First-principles data

[r²SCAN+rVV10] AlC2O3 (#12): strongest infrared line = 1530 cm⁻¹, strength of the strongest infrared line = 1503 km/mol per formula unit, strength per volume of all the infrared lines = 72.73 km/mol per Å³, share of the strongest infrared line in the strength of all = 32 %, highest vibration at Γ, without the longitudinal shift = 1833 cm⁻¹